r2SCAN+rVV10 run on CdSn0.75Si0.25As2 in I-42d, random substitutional alloy finished: enthalpy of mixing = 7.5 meV/atom, Ω (regular solution model) = 0.161 eV per shared site, crystallographic density D_x = 5.54 g/cm³, excess volume over the linear Vegard interpolation between end members = -0.1 %
r2SCAN+rVV10 run on Sn0.625Mn0.375S in Pnma, random substitutional alloy (remark: The cell didn't keep the structure that is given, since its atoms moved up to 1.2 Å from their sites and it was strained by 8%, so its values are those of a distorted form) finished: enthalpy of mixing = 96.7 meV/atom, Ω (regular solution model) = 0.825 eV per shared site, spin magnetisation per atom = 0.00 μB per atom, crystallographic density D_x = 4.54 g/cm³, excess volume over the linear Vegard interpolation between end members = 8.5 %
DFT (r2SCAN) run on Ir0.746Rh0.254 in Fm-3m, random alloy finished: enthalpy of mixing = -17.9 meV/atom, Ω (regular solution model) = -0.094 eV per shared site, crystallographic density D_x = 20.01 g/cm³, excess volume over the linear Vegard interpolation between end members = -0.1 %
DFT (r2SCAN) run on Nb3Te0.75Sn0.25 in Pm-3n, random alloy finished: enthalpy of mixing = -29.1 meV/atom, Ω (regular solution model) = -0.622 eV per shared site, spin magnetisation per atom = 0.00 μB per atom, crystallographic density D_x = 9.15 g/cm³, excess volume over the linear Vegard interpolation between end members = -0.2 %
DFT (r2SCAN) run on Al3.5Ni0.5C3 in R-3m, random substitutional alloy finished: enthalpy of mixing = 88.0 meV/atom, Ω (regular solution model) = 1.407 eV per shared site, spin magnetisation per atom = 0.07 μB per atom, crystallographic density D_x = 3.34 g/cm³, excess volume over the linear Vegard interpolation between end members = 1.0 %
r2SCAN+rVV10 run on GeSSe (Se content 37.5%) in Pnma, random substitutional alloy finished: enthalpy of mixing = 4.5 meV/atom, Ω (regular solution model) = 0.039 eV per shared site, crystallographic density D_x = 4.59 g/cm³, excess volume over the linear Vegard interpolation between end members = 0.6 %
DFT (r2SCAN) run on Sr2Mg0.5Ca0.5WO6 in I4/m, random substitutional alloy (remark: The cell didn't keep the structure that is given, since the atoms of one kind of site moved 0.32 Å together, so its values are those of a distorted form) finished: enthalpy of mixing = 8.4 meV/atom, Ω (regular solution model) = 0.337 eV per shared site, crystallographic density D_x = 6.16 g/cm³, excess volume over the linear Vegard interpolation between end members = 0.4 %
r2SCAN+U run on LaTi0.75Pd0.25O3 in Pnma, random substitutional alloy (remark: The cell didn't keep the structure that is given, since its atoms moved up to 1.2 Å from their sites, so its values are those of a distorted form) finished: enthalpy of mixing = -85.2 meV/atom, Ω (regular solution model) = -2.272 eV per shared site, crystallographic density D_x = 6.30 g/cm³, excess volume over the linear Vegard interpolation between end members = 3.4 %
r2SCAN+rVV10 run on Pb0.756Zn0.244Se in Fm-3m, random substitutional alloy (remark: The cell didn't keep the structure that is given, since its atoms moved up to 1.0 Å from their sites, so its values are those of a distorted form) finished: enthalpy of mixing = 25.9 meV/atom, Ω (regular solution model) = 0.280 eV per shared site, crystallographic density D_x = 7.59 g/cm³, excess volume over the linear Vegard interpolation between end members = 5.5 %
DFT (r2SCAN) run on Cd0.733Mg0.267CN2 in R-3m, random substitutional alloy finished: enthalpy of mixing = 5.8 meV/atom, Ω (regular solution model) = 0.118 eV per shared site, crystallographic density D_x = 4.26 g/cm³, excess volume over the linear Vegard interpolation between end members = 0.1 %
r2SCAN+rVV10 run on Pb0.733La0.267Te in Fm-3m, random substitutional alloy (remark: The cell didn't keep the structure that is given, since its atoms moved up to 1.1 Å from their sites, so its values are those of a distorted form) finished: enthalpy of mixing = 36.2 meV/atom, Ω (regular solution model) = 0.370 eV per shared site, crystallographic density D_x = 7.47 g/cm³, excess volume over the linear Vegard interpolation between end members = 3.5 %
DFT (r2SCAN) run on Zr1.5Nb1.5Zn3N in Fd-3m, random substitutional alloy finished: enthalpy of mixing = 5.6 meV/atom, Ω (regular solution model) = 0.053 eV per shared site, crystallographic density D_x = 7.72 g/cm³, excess volume over the linear Vegard interpolation between end members = 0.5 %
DFT (r2SCAN) run on Hf0.375Zr0.625SiO4 in I41/amd, random substitutional alloy finished: enthalpy of mixing = 0.2 meV/atom, Ω (regular solution model) = 0.005 eV per shared site, crystallographic density D_x = 5.49 g/cm³, excess volume over the linear Vegard interpolation between end members = 0.0 %
DFT (r2SCAN) run on BeSSe (Se content 10.8%) in F-43m, random substitutional alloy finished: enthalpy of mixing = 5.4 meV/atom, Ω (regular solution model) = 0.111 eV per shared site, crystallographic density D_x = 2.60 g/cm³, excess volume over the linear Vegard interpolation between end members = 0.0 %
DFT (r2SCAN) run on Sn0.881Ge0.119O2 in P42/mnm, random substitutional alloy finished: enthalpy of mixing = 17.2 meV/atom, Ω (regular solution model) = 0.491 eV per shared site, crystallographic density D_x = 6.85 g/cm³, excess volume over the linear Vegard interpolation between end members = 0.1 %
DFT (r2SCAN) run on LaY0.25In0.75O3 in Pnma, random alloy finished: enthalpy of mixing = 3.5 meV/atom, Ω (regular solution model) = 0.092 eV per shared site, crystallographic density D_x = 6.82 g/cm³, excess volume over the linear Vegard interpolation between end members = 0.0 %
r2SCAN+U run on Ta2V0.917Mg0.083O6 in P42/mnm, random substitutional alloy finished: enthalpy of mixing = 0.1 meV/atom, Ω (regular solution model) = 0.008 eV per shared site, crystallographic density D_x = 8.07 g/cm³, excess volume over the linear Vegard interpolation between end members = 0.0 %
DFT (r2SCAN) run on Al0.25Hf0.75B2 in P6/mmm, random substitutional alloy finished: enthalpy of mixing = 49.2 meV/atom, Ω (regular solution model) = 0.787 eV per shared site, crystallographic density D_x = 9.36 g/cm³, excess volume over the linear Vegard interpolation between end members = 0.9 %
DFT (r2SCAN) run on CuGa(S0.625Se0.375)2 in I-42d, random substitutional alloy finished: enthalpy of mixing = 7.5 meV/atom, Ω (regular solution model) = 0.064 eV per shared site, crystallographic density D_x = 4.89 g/cm³, excess volume over the linear Vegard interpolation between end members = -0.1 %
r2SCAN+rVV10 run on Zr0.952Mo0.048S2 in P-3m1, random substitutional alloy finished: enthalpy of mixing = 12.3 meV/atom, Ω (regular solution model) = 0.813 eV per shared site, spin magnetisation per atom = 0.03 μB per atom, crystallographic density D_x = 3.80 g/cm³, excess volume over the linear Vegard interpolation between end members = 0.3 %
r2SCAN+rVV10 run on Hg0.633Ru0.367S in F-43m, random alloy (remark: The cell didn't keep the structure that is given, since its atoms moved up to 1.6 Å from their sites, so its values are those of a distorted form) finished: enthalpy of mixing = 101.5 meV/atom, Ω (regular solution model) = 0.874 eV per shared site, spin magnetisation per atom = 0.00 μB per atom, crystallographic density D_x = 7.51 g/cm³, excess volume over the linear Vegard interpolation between end members = -2.3 %
DFT (r2SCAN) run on SiGe (Ge content 50%) in Fd-3m, random substitutional alloy finished: enthalpy of mixing = 9.4 meV/atom, Ω (regular solution model) = 0.038 eV per shared site, crystallographic density D_x = 3.91 g/cm³, excess volume over the linear Vegard interpolation between end members = -0.5 %
DFT (r2SCAN) run on Ni3Ge0.25Fe0.75 in Pm-3m, random substitutional alloy finished: enthalpy of mixing = 11.7 meV/atom, Ω (regular solution model) = 0.250 eV per shared site, spin magnetisation per atom = 1.06 μB per atom, crystallographic density D_x = 8.98 g/cm³, excess volume over the linear Vegard interpolation between end members = 0.2 %
r2SCAN+rVV10 run on Sn0.619Mo0.381S2 in P-3m1, random substitutional alloy finished: enthalpy of mixing = 40.5 meV/atom, Ω (regular solution model) = 0.516 eV per shared site, spin magnetisation per atom = 0.10 μB per atom, crystallographic density D_x = 4.42 g/cm³, excess volume over the linear Vegard interpolation between end members = 3.8 %
DFT (r2SCAN) run on Pd0.5Ir0.5Si in Pnma, random alloy finished: enthalpy of mixing = -51.1 meV/atom, Ω (regular solution model) = -0.409 eV per shared site, crystallographic density D_x = 10.18 g/cm³, excess volume over the linear Vegard interpolation between end members = 0.2 %
DFT (r2SCAN) run on Y1.25Er3.75Si3 in P63/mcm, random substitutional alloy finished: enthalpy of mixing = 1.9 meV/atom, Ω (regular solution model) = 0.016 eV per shared site, crystallographic density D_x = 7.16 g/cm³, excess volume over the linear Vegard interpolation between end members = 0.0 %
r2SCAN+U run on V1.5Cr0.5WO6 in P42/mnm, random alloy finished: enthalpy of mixing = -0.6 meV/atom, Ω (regular solution model) = -0.015 eV per shared site, crystallographic density D_x = 6.66 g/cm³, excess volume over the linear Vegard interpolation between end members = 0.0 %
r2SCAN+rVV10 run on Cd0.938Rh0.062Se in P63mc, random substitutional alloy finished: enthalpy of mixing = 40.0 meV/atom, Ω (regular solution model) = 1.366 eV per shared site, spin magnetisation per atom = 0.06 μB per atom, crystallographic density D_x = 5.65 g/cm³, excess volume over the linear Vegard interpolation between end members = 0.7 %
DFT (r2SCAN) run on Cu3Sb0.875As0.125S4 in I-42m, random substitutional alloy (remark: The semilocal gap was 0.15 eV narrower at other k-points than at the end members' valleys, so the gap is too wide by about that) finished: enthalpy of mixing = 1.1 meV/atom, Ω (regular solution model) = 0.079 eV per shared site, crystallographic density D_x = 4.70 g/cm³, excess volume over the linear Vegard interpolation between end members = 0.0 %
DFT (r2SCAN) run on Co0.233Rh0.767Ga in Pm-3m, random substitutional alloy finished: enthalpy of mixing = 7.6 meV/atom, Ω (regular solution model) = 0.085 eV per shared site, crystallographic density D_x = 10.21 g/cm³, excess volume over the linear Vegard interpolation between end members = 0.9 %
r2SCAN+U run on GdTi0.25Fe0.75O3 in Pnma, random substitutional alloy finished: enthalpy of mixing = -27.3 meV/atom, Ω (regular solution model) = -0.729 eV per shared site, crystallographic density D_x = 7.37 g/cm³, excess volume over the linear Vegard interpolation between end members = 0.4 %
DFT (r2SCAN) run on Cu2ZnSiSeS3 in Pmn21, random substitutional alloy finished: enthalpy of mixing = 6.5 meV/atom, Ω (regular solution model) = 0.070 eV per shared site, crystallographic density D_x = 4.40 g/cm³, excess volume over the linear Vegard interpolation between end members = -0.1 %